{"formula": "ZnMgSe₂", "sg": "P4̄m2", "case": "B substituting for Se, an ordered alloy", "xc": "r²SCAN+rVV10 with HSE06 band edges", "remark": "a charge may not be stable; the host's gap may be too narrow", "transition level ε(1-/2-) measured from the VBM [eV]": 2.77, "transition level ε(1-/2-) measured down from the CBM [eV]": 0.18}
{"formula": "inverse spinel SnZn₂O₄", "sg": "P4₁22", "case": "Cu at an interstitial site", "xc": "DD-RSH-CAM", "remark": "a lower state may be missing; less sure for a partly filled d or f shell; the carriers may be the host's own; a charge may not be stable; the host's gap may be too wide; this method missed its lab check", "transition level ε(3+/2+) measured from the VBM [eV]": 0.31, "transition level ε(3+/2+) measured down from the CBM [eV]": 4.47}
{"formula": "ferroelectric NbLiO₃", "case": "Ba substituting for Li", "xc": "HSE06", "remark": "the host's gap is unsure; this method missed its lab check", "transition level ε(1+/0) measured from the VBM [eV]": 4.54, "transition level ε(1+/0) measured down from the CBM [eV]": 0.59}
{"formula": "monoclinic HfO2", "sg": "P21/c", "case": "Lu on Hf's site next to Lu on Hf's site, net spin 1 μB at charge -1 and 0 μB at charge -2, in a metastable form at charge -2", "xc": "HISS", "remark": "one charge is never the lowest (negative U); the pair isn't bound at some charges; this method missed its lab check", "transition level ε(1-/2-) measured from the VBM [eV]": 1.50, "transition level ε(1-/2-) measured down from the CBM [eV]": 5.07}
{"formula": "zircon-type ZrSiO₄", "case": "P at an interstitial site", "xc": "DD-RSH-CAM", "remark": "a lower state may be missing; the guest may have taken a host atom's site; an unsure finite-size correction; this method missed its lab check", "transition level ε(5+/3+) measured from the VBM [eV]": 3.95, "transition level ε(5+/3+) measured down from the CBM [eV]": 4.05}
{"formula": "wurtzite GaN", "sg": "P63mc", "case": "Si on Ga's site next to a vacancy of Ga, in its lowest form at each charge", "xc": "DD-r²SCAN", "remark": "the spin is unsure; not checked against measurements", "transition level ε(0/1-) measured from the VBM [eV]": 1.79, "pressure coefficient of ε(0/-1) − EV [meV/GPa]": -1, "shift per unit pressure of the (0/-1) trap depth measured from the conduction band edge, EC − ET [meV/GPa]": 39}
{"formula": "HfSiO₄", "sg": "I4₁/amd", "case": "Sc substituting for Hf, net spin 2 μB at charge +1 and 1 μB at charge 0", "xc": "HSE06", "remark": "the same atoms are lower as another defect", "transition level ε(1+/0) measured from the VBM [eV]": 0.13, "transition level ε(1+/0) measured down from the CBM [eV]": 7.11}
{"formula": "Mo-substitutional As in freestanding ML 2H-MoS₂", "xc": "r²SCAN+rVV10", "remark": "such values missed their lab check", "transition level ε(1+/0) measured from the VBM [eV]": 0.05, "transition level ε(1+/0) measured down from the CBM [eV]": 1.72, "ε(+1/0) vs. vacuum [eV]": -6.11, "transition level ε(0/1-) measured from the VBM [eV]": 0.92, "transition level ε(0/1-) measured down from the CBM [eV]": 0.85, "ε(0/-1) vs. vacuum [eV]": -5.24}
{"formula": "cubic Y₂O₃", "sg": "Ia3̄", "case": "Ti substituting for Y, on the Y site with 6 O neighbours at a mean 2.28 Å, net spin 0 μB at charge +1 and 1 μB at charge 0", "xc": "HSE06", "transition level ε(1+/0) measured from the VBM [eV]": 3.65, "transition level ε(1+/0) measured down from the CBM [eV]": 2.01}
{"formula": "ZrHfO₄", "sg": "Pc", "case": "pair made of W substituting for Hf and H at an interstitial site, net spin 1 μB at charge 0 and 2 μB at charge -1, in a metastable form at charge -1", "xc": "r²SCAN", "remark": "this method missed its lab check", "transition level ε(0/1-) measured from the VBM [eV]": 3.65, "transition level ε(0/1-) measured down from the CBM [eV]": 0.82}
{"formula": "tetragonal TiBaO₃", "sg": "P4mm", "case": "Na substituting for Ti", "xc": "DD-RSH-CAM", "remark": "the perfect host is probably unstable at 0 K", "transition level ε(1+/3-) measured from the VBM [eV]": 1.25, "transition level ε(1+/3-) measured down from the CBM [eV]": 3.07}
{"formula": "AlN", "case": "Sb substituting for N, net spin 3 μB at charge +3 and 2 μB at charge +2", "xc": "HISS", "remark": "the spin is unsure; this method missed its lab check", "transition level ε(3+/2+) measured from the VBM [eV]": 1.21, "transition level ε(3+/2+) measured down from the CBM [eV]": 5.41}
{"formula": "Si₂CN₄", "sg": "Aea2", "case": "Na substituting for Si", "xc": "r²SCAN with HSE06 band edges", "remark": "an unsure finite-size correction; the host's gap may be too narrow", "transition level ε(3+/0) measured from the VBM [eV]": 1.06, "transition level ε(3+/0) measured down from the CBM [eV]": 4.71, "transition level ε(2-/3-) measured from the VBM [eV]": 2.72, "transition level ε(2-/3-) measured down from the CBM [eV]": 3.05}
{"formula": "stibnite Sb₂S₃", "sg": "Pnma", "case": "Ti at an interstitial site", "xc": "DD-RSH-CAM", "remark": "a lower state may be missing; less sure for a partly filled d or f shell; the guest may have taken a host atom's site; this method missed its lab check", "transition level ε(3+/0) measured from the VBM [eV]": 1.21, "transition level ε(3+/0) measured down from the CBM [eV]": 0.60}
{"formula": "Si", "case": "pair made of a substitutional Bi atom and the Si self-interstitial, net spin 1 μB at charge 0 and 0 μB at charge -1", "xc": "DD-r²SCAN", "remark": "it has rearranged away from the named sites", "transition level ε(0/1-) measured from the VBM [eV]": 0.91, "transition level ε(0/1-) measured down from the CBM [eV]": 0.24}
{"formula": "YAG (Al₅Y₃O₁₂)", "sg": "Ia3̄d", "case": "Ag substituting for Al, on the 16a site with 6 O neighbours at a mean 1.92 Å", "xc": "r²SCAN with HSE06 band edges", "remark": "less sure for a partly filled d or f shell; the host's gap may be too narrow", "transition level ε(2+/1+) measured from the VBM [eV]": 1.06, "transition level ε(2+/1+) measured down from the CBM [eV]": 5.19, "transition level ε(1+/0) measured from the VBM [eV]": 1.64, "transition level ε(1+/0) measured down from the CBM [eV]": 4.61, "transition level ε(0/1-) measured from the VBM [eV]": 2.92, "transition level ε(0/1-) measured down from the CBM [eV]": 3.33}
{"formula": "zinc-blende GaP", "sg": "F-43m", "case": "N on P's site next to Si on Ga's site, in its lowest form at each charge", "xc": "r²SCAN", "remark": "not checked against measurements", "transition level ε(0/1-) measured from the VBM [eV]": 1.59, "pressure coefficient of ε(0/-1) − EV [meV/GPa]": 27, "shift per unit pressure of the (0/-1) trap depth measured from the conduction band edge, EC − ET [meV/GPa]": -46}
{"formula": "Te-I", "case": "Pd at an interstitial site", "xc": "r²SCAN+rVV10 with HSE06 band edges", "remark": "an unsure finite-size correction; a lower state may be missing; spin-orbit coupling matters here, and is left out; less sure for a partly filled d or f shell; a charge may not be stable; this method missed its lab check", "transition level ε(2+/0) measured from the VBM [eV]": 0.10, "transition level ε(2+/0) measured down from the CBM [eV]": 0.52}
{"formula": "Ge", "case": "substitutional Pd atom, net spin 1 μB at charge +1 and 0 μB at charge 0", "xc": "HISS", "remark": "the spin is unsure; this method missed its lab check", "transition level ε(1+/0) measured from the VBM [eV]": 0.11, "transition level ε(1+/0) measured down from the CBM [eV]": 0.95}
{"formula": "alpha-quartz GeO₂", "case": "Mg substituting for Ge, in its lowest form at each charge", "xc": "HSE06", "remark": "not checked against measurements", "transition level ε(1-/2-) measured from the VBM [eV]": 2.83, "pressure coefficient of ε(-1/-2) − EV [meV/GPa]": -4, "shift per unit pressure of the (-1/-2) trap depth measured from the conduction band edge, EC − ET [meV/GPa]": 60}
{"formula": "single interstitial Ti atom in a-Al₃O₃N", "case": "mean over cells' lowest sites", "xc": "r²SCAN", "remark": "not checked against measurements; a learned potential made the glass", "transition level ε(4+/3+) measured from the VBM [eV]": 1.66, "transition level ε(3+/2+) measured from the VBM [eV]": 1.93}
{"formula": "sapphire (Al₂O₃)", "case": "pair made of La substituting for Al and Zn substituting for Al, in its lowest form at each charge", "xc": "DD-r²SCAN", "remark": "not checked against measurements", "transition level ε(0/1-) measured from the VBM [eV]": 2.65, "pressure coefficient of ε(0/-1) − EV [meV/GPa]": 3, "shift per unit pressure of the (0/-1) trap depth measured from the conduction band edge, EC − ET [meV/GPa]": 47}
{"formula": "Zn₇MgSe₈", "sg": "F4̄3m", "case": "Si substituting for Se, an ordered alloy, on the 16e site with 4 Zn neighbours at a mean 2.47 Å", "xc": "r²SCAN with HSE06 band edges + a polaron self-interaction correction", "remark": "may be too deep; the host's gap may be too narrow", "transition level ε(1-/2-) measured from the VBM [eV]": 2.00, "transition level ε(1-/2-) measured down from the CBM [eV]": 0.49}
{"formula": "Al adatom on free-standing monolayer GaTe", "xc": "r²SCAN+rVV10", "remark": "depends on the cell's size; the same atoms are lower as another defect; such values missed their lab check", "transition level ε(0/1-) measured from the VBM [eV]": 2.00, "transition level ε(0/1-) measured down from the CBM [eV]": -0.15, "ε(0/-1) vs. vacuum [eV]": -3.54}
{"formula": "4H-SiC", "case": "pair made of Cl substituting for C and F at an interstitial site, on the hexagonal site of C, net spin 0 μB at charge 0 and 1 μB at charge -1, in a metastable form at charge 0", "xc": "HSE06", "transition level ε(0/1-) measured from the VBM [eV]": 2.93, "transition level ε(0/1-) measured down from the CBM [eV]": 0.21}
{"formula": "Al₄Sb₃As", "sg": "P4̄3m", "case": "Au substituting for Al, an ordered alloy", "xc": "r²SCAN+rVV10 with HSE06 band edges", "remark": "not converged with the cell's size; spin-orbit coupling matters here, and is left out; less sure for a partly filled d or f shell; a charge may not be stable", "transition level ε(1+/0) measured from the VBM [eV]": 0.04, "transition level ε(1+/0) measured down from the CBM [eV]": 1.39}
{"formula": "fluorite CaF₂", "case": "Zr substituting for Ca", "xc": "r²SCAN with HSE06 band edges", "remark": "less sure for a partly filled d or f shell; the host's gap may be too narrow", "transition level ε(0/2-) measured from the VBM [eV]": 8.94, "transition level ε(0/2-) measured down from the CBM [eV]": 0.51}
{"formula": "N_O in amorphous Ga-Zn oxide (Ga:Zn = 2:1)", "case": "at an O site originally bonded to Ga at 1.80 Å, Ga at 1.84 Å, Zn at 2.13 Å", "xc": "HSE06 (relaxed in HSE06)", "remark": "a learned potential made the glass; not checked against measurements, and a related check on crystals missed; one site in one model", "transition level ε(1+/1-) measured from the VBM [eV]": 1.46}
{"formula": "Ge4SeS3", "sg": "P-1", "case": "Ni on Ge's site, an ordered alloy, on the 2i site with 3 S neighbours at a mean 2.44 Å", "xc": "HSE06", "remark": "less sure for a partly filled d or f shell; this method missed its lab check", "transition level ε(0/1-) measured from the VBM [eV]": 0.60, "transition level ε(0/1-) measured down from the CBM [eV]": 1.04}
{"formula": "single interstitial In atom in a-LaAlO₃", "case": "mean over cells' lowest sites", "xc": "PBEsol on r²SCAN geometries", "remark": "not checked against measurements; a learned potential made the glass", "transition level ε(3+/1+) measured from the VBM [eV]": 1.82}
{"formula": "tetragonal TiPbO₃", "case": "Ni substituting for Ti", "xc": "DD-RSH-CAM", "remark": "less sure for a partly filled d or f shell; this method missed its lab check", "transition level ε(1-/2-) measured from the VBM [eV]": 0.73, "transition level ε(1-/2-) measured down from the CBM [eV]": 3.13}
{"formula": "tellurantimony (Sb₂Te₃)", "case": "K substituting for Sb", "xc": "HSE06 + a hydrogenic model with r²SCAN's band mass", "remark": "an unsure finite-size correction; spin-orbit coupling matters here, and is left out; this method missed its lab check", "transition level ε(0/1-) measured from the VBM [eV]": 0.00, "transition level ε(0/1-) measured down from the CBM [eV]": 0.47, "transition level ε(1-/2-) measured from the VBM [eV]": 0.00, "transition level ε(1-/2-) measured down from the CBM [eV]": 0.47}